{"formula": "tetragonal BaRh2B2", "sg": "I4/mmm", "xc": "phonons alone in PBEsol, at 300 K", "electronic mean free path ℓ at T = 300 K [nm]": 12.8}
{"formula": "hexagonal thorium monotelluride", "sg": "P63/mmc", "xc": "phonons alone in PBEsol, at 300 K", "electronic mean free path ℓ at T = 300 K [nm]": 10.4}
{"formula": "ScHfBeAl3", "sg": "R-3m", "xc": "phonons alone in PBEsol, at 300 K", "electronic mean free path ℓ at T = 300 K [nm]": 4.2}
{"formula": "Na2Ca2Rh3H12", "sg": "Fmmm", "xc": "phonons alone in PBEsol, at 300 K", "electronic mean free path ℓ at T = 300 K [nm]": 66.5}
{"formula": "tetragonal Ba2Ru2AuB2", "sg": "I4/mmm", "xc": "phonons alone in PBEsol, at 300 K", "electronic mean free path ℓ at T = 300 K [nm]": 2.1}
{"formula": "Y3GaBr3", "sg": "Pm-3m", "xc": "phonons alone in PBEsol, at 300 K", "electronic mean free path ℓ at T = 300 K [nm]": 14.5}
{"formula": "tetragonal Li2CuSi2", "sg": "I41/amd", "xc": "phonons alone in PBEsol, at 300 K", "electronic mean free path ℓ at T = 300 K [nm]": 15.3}
{"formula": "SrRuBH", "sg": "P4/nmm", "xc": "phonons alone in PBEsol, at 300 K", "electronic mean free path ℓ at T = 300 K [nm]": 4.7}
{"formula": "cubic V6RhGa", "sg": "Pm-3", "xc": "phonons alone in r2SCAN, at 300 K", "electronic mean free path ℓ at T = 300 K [nm]": 1.7}
{"formula": "cubic perovskite BaNbO3", "xc": "phonons alone in PBEsol, at 300 K", "electronic mean free path ℓ at T = 300 K [nm]": 18.5}
{"formula": "trigonal Cu2Al3", "sg": "P-3m1", "xc": "phonons alone in PBEsol, at 300 K", "electronic mean free path ℓ at T = 300 K [nm]": 19.4}
{"formula": "monoclinic LaRuSi2", "sg": "P21/m", "xc": "phonons alone in r2SCAN, at 300 K", "electronic mean free path ℓ at T = 300 K [nm]": 5.7}
{"formula": "cubic PaGe", "sg": "Fm-3m", "xc": "phonons alone in r2SCAN, at 300 K", "electronic mean free path ℓ at T = 300 K [nm]": 7.1}
{"formula": "TiP-type HfAs", "sg": "P63/mmc", "xc": "phonons alone in r2SCAN, at 300 K", "electronic mean free path ℓ at T = 300 K [nm]": 8.0}
{"formula": "tetragonal LiYSb2", "sg": "P4/nmm", "xc": "phonons alone in PBEsol, at 300 K", "electronic mean free path ℓ at T = 300 K [nm]": 10.5}
{"formula": "tetragonal Sr2RhH4", "sg": "I4/mmm", "xc": "phonons alone in PBEsol, at 300 K", "electronic mean free path ℓ at T = 300 K [nm]": 14.0}
{"formula": "rhombohedral Li2PdAg2", "sg": "R-3m", "xc": "phonons alone in PBEsol, at 300 K", "electronic mean free path ℓ at T = 300 K [nm]": 31.2}
{"formula": "HfTiMoB2", "sg": "Amm2", "xc": "phonons alone in PBEsol, at 300 K", "electronic mean free path ℓ at T = 300 K [nm]": 5.5}
{"formula": "tetragonal sodium zinc antimonide", "sg": "P4/nmm", "xc": "phonons alone in PBEsol, at 300 K", "electronic mean free path ℓ at T = 300 K [nm]": 4.9}
{"formula": "cubic LaRhH3", "sg": "Pm-3m", "xc": "phonons alone in PBEsol, at 300 K", "electronic mean free path ℓ at T = 300 K [nm]": 6.7}
{"formula": "orthorhombic YSiH", "sg": "Cmcm", "xc": "phonons alone in r2SCAN, at 300 K", "electronic mean free path ℓ at T = 300 K [nm]": 18.2}
{"formula": "Hf2P3Se", "sg": "P4mm", "xc": "phonons alone in PBEsol, at 300 K", "electronic mean free path ℓ at T = 300 K [nm]": 6.5}
{"formula": "cubic LiMgPdAl", "sg": "F-43m", "xc": "phonons alone in PBEsol, at 300 K", "electronic mean free path ℓ at T = 300 K [nm]": 16.8}
{"formula": "tetragonal lanthanum dicarbide", "sg": "I4/mmm", "xc": "phonons alone in r2SCAN, at 300 K", "electronic mean free path ℓ at T = 300 K [nm]": 8.4}
{"formula": "tetragonal RaPd2P2", "sg": "P4/mmm", "xc": "phonons alone in r2SCAN, at 300 K", "electronic mean free path ℓ at T = 300 K [nm]": 12.2}
{"formula": "orthorhombic Ca3Al2Ge2", "sg": "Immm", "xc": "phonons alone in PBEsol, at 300 K", "electronic mean free path ℓ at T = 300 K [nm]": 9.3}
{"formula": "trigonal CoNiBeSi2", "sg": "P3m1", "xc": "phonons alone in PBEsol, at 300 K", "electronic mean free path ℓ at T = 300 K [nm]": 21.9}
{"formula": "tetragonal ThGa2", "sg": "I41/amd", "xc": "phonons alone in r2SCAN, at 300 K", "electronic mean free path ℓ at T = 300 K [nm]": 29.9}
{"formula": "tetragonal CaPb", "sg": "P4/mmm", "xc": "phonons alone in PBEsol, at 300 K", "electronic mean free path ℓ at T = 300 K [nm]": 9.6}
{"formula": "hexagonal TaIn5S2", "sg": "P-6m2", "xc": "phonons alone in PBEsol, at 300 K", "electronic mean free path ℓ at T = 300 K [nm]": 6.9}
{"formula": "WC-type NbN", "sg": "P-6m2", "xc": "phonons alone in PBEsol, at 300 K", "electronic mean free path ℓ at T = 300 K [nm]": 21.0}
{"formula": "cubic thorium hexaboride", "sg": "Pm-3m", "xc": "phonons alone in PBEsol, at 300 K", "electronic mean free path ℓ at T = 300 K [nm]": 17.6}